{"formula": "USc₂Cs₂S₆", "sg": "C2/m", "xc": "r²SCAN+rVV10", "mh* (∥ b) [mₑ]": 6.5, "m* of holes at 2° from the a-axis [mₑ]": 9.5}
{"formula": "CsRb2CdCl5", "sg": "I4/mcm", "xc": "r2SCAN", "r2SCAN band gap without spin-orbit coupling [eV]": 4.04}
{"formula": "AlRu₅Hf₄", "sg": "P4/mmm", "xc": "r2SCAN", "Fermi-level density of states [per eV per atom]": 0.19}
{"formula": "GaYGe", "sg": "I4₁md", "xc": "r2SCAN", "interband contribution to ε2 at 3 eV": 13, "interband contribution to ε2 at 5 eV": 9.7}